DFT results

Crystal; Space group; Method; Average distance from the Zr site to the atoms in its nearest-neighbour shell [Å]
Zr₄CN₃; Pm, monoclinic; r²SCAN; 2.274